First-principles data

MACE-MPA-0 (machine-learned potential) predicts that Hf₄PdCu [Cmmm, #65] has a Voigt–Reuss–Hill shear modulus of 57.66 GPa, an aggregate Young's modulus Y (VRH) of 150.8 GPa, a Poisson's ratio (Hill) of 0.308, a v_L (polycrystal) of 4.041 km s⁻¹, a shear sound speed (polycrystalline) of 2.128 km s⁻¹ and a Debye temperature Θ_D from the average sound velocity of 264.5 K.
WC gives Sr2CdSi [Amm2] an average DOS within approximately ±0.4 eV of the Fermi level of 0.694 states/eV per atom.
r2SCAN predicts that YScC₃N₆ [P2₁/m, #11] (2:2 superlattice) has an electron band mass of 0.95 mₑ.
PBEsol predicts that Mg₂Ag₃Hg [P-3m1, #164] has an E_form of -0.19 eV atom⁻¹.
HSE06 gives Pd₃CuAgSb [Pmma, #51] (2:2 superlattice) a calculated bandgap of 0.00 eV.
r2SCAN gives CaLaTeSe [P4mm, #99] (4:4 superlattice) an average DOS within approximately ±0.4 eV of the Fermi level of 0.408 states/eV per atom.
HSE06 predicts that ordered MgSe₀.₅S₀.₅ [Pca2₁, #29] (2:2 superlattice) has an average nearest-neighbor distance around S (CN = 4) of 2.458 Å.
PBEsol+DMFT predicts that HfVTe₄ [P-3m1, #164] (1:1 superlattice) has a largest screened d-shell local moment in the paramagnetic phase of 1.634 Bohr magnetons, a largest unscreened (instantaneous) d-shell local moment of 2.353 Bohr magnetons and a mass enhancement m*/m of 2.566.
LDA predicts that IrCoGe [P4/nmm, #129] has an average DOS within approximately ±0.4 eV of the Fermi level of 1.172 states/eV per atom, a DOS spin polarization near E_F of -30.15 % and a maximum local spin moment of 0.869 Bohr magnetons.
PET-OMat-S (machine-learned potential) predicts that CsAuHgSe2 [Cmme] has an E_form of -0.57 eV atom⁻¹.
OFR2 gives VPdPt₄ [C2/m, #12] an average DOS within approximately ±0.4 eV of the Fermi level of 1.083 states/eV per atom.
HSE06 predicts that Sr3Ca3SeTeS4 [C2] (2 + 2 superlattice) has an average nearest-neighbor distance around Ca (CN = 6) of 2.970 Å and an average nearest-neighbor distance around Sr (CN = 6) of 3.066 Å.
HSE06 predicts that ZrSnO4 [Cmmm] (1 + 1 superlattice) has a calculated density of 6.089 g/cm^3, a mean nearest-neighbour distance of 2.072 Å, a lattice constant a of 6.787 Å, a lattice parameter b of 6.854 Å, a cell length c of 3.212 Å and an average nearest-neighbor distance around Sn (CN = 6) of 2.073 Å.
PBEsol predicts that Ca₂Pb₂AsP [P4mm, #99] has an elastic modulus C33 of 67.12 GPa, an elastic modulus C44 of 17.73 GPa, a max. Γ phonon freq. (computed cell) of 305.2 cm^-1, a Poisson's ratio (Hill) of 0.280, a v_L (polycrystal) of 3.457 km s⁻¹ and a shear sound speed (polycrystalline) of 1.912 km s⁻¹.
HISS gives TaFe₄Zn [F-43m, #216] an average DOS within approximately ±0.4 eV of the Fermi level of 0.486 states/eV per atom, a DOS spin polarization near E_F of -38.99 % and a maximum local spin moment of 2.781 Bohr magnetons.
MEAM (force field) predicts that FeNi₄ [I4/m, #87] has an elastic modulus C44 of 114.5 GPa, a max. Γ phonon freq. (computed cell) of 281.1 cm^-1, a Poisson's ratio (Hill) of 0.300, a v_L (polycrystal) of 5.824 km s⁻¹, a shear sound speed (polycrystalline) of 3.115 km s⁻¹ and a Debye temperature Θ_D from the average sound velocity of 463.0 K.
OFR2 predicts that Co₂Ni₃Pt₃Al₄ [Pm, #6] (1:1 superlattice) has an average DOS within approximately ±0.4 eV of the Fermi level of 0.732 states/eV per atom, a DOS spin polarization near E_F of -27.18 % and a maximum local spin moment of 1.272 Bohr magnetons.
LDA (VWN) gives FeCo3Ga2 [Cmmm] a magnetic moment of 0.84 μ_B/atom.
r2SCAN predicts that Mg₂Cd₄S₄TeSe [Cm, #8] has a lattice constant a of 22.01 Å, a lattice parameter b of 4.217 Å, a cell length c of 7.290 Å, a calculated density of 4.332 g/cm^3, a mean nearest-neighbour distance of 2.557 Å and a conventional unit-cell parameter β of 109.3 degrees.
In experiments on SnSe2 (phase not stated), the band gap is 1.0 eV (single crystal, indirect, forbidden transitions, optical absorption). GW (G₀W₀@r2SCAN) gives SnSe₂ [I-42d, #122] a calculated bandgap of 2.47 eV.
PET-OMat-S (machine-learned potential) gives Ni₂PdPtSi₂ [P4mm, #99] (1:1 superlattice) a Voigt–Reuss–Hill shear modulus of 63.36 GPa, an aggregate Young's modulus Y (VRH) of 171.5 GPa, a max. Γ phonon freq. (computed cell) of 439.6 cm^-1, a Poisson's ratio (Hill) of 0.353, a v_L (polycrystal) of 5.227 km s⁻¹ and a shear sound speed (polycrystalline) of 2.489 km s⁻¹.
PET-OMAD-S (machine-learned potential) gives Y₄CdPdAg₂ [P4/nmm, #129] (2:2 superlattice) an average volume per atom of 22.8 Å3/atom.
PBEsol predicts that MgAlY₆C₂ [P4/mmm, #123] (1:1 superlattice) has an average volume per atom of 23.3 Å3/atom.
HSE06 gives Mg₂Ag₂AsP [P4/nmm, #129] (2:2 superlattice) an average volume per atom of 18.4 Å3/atom.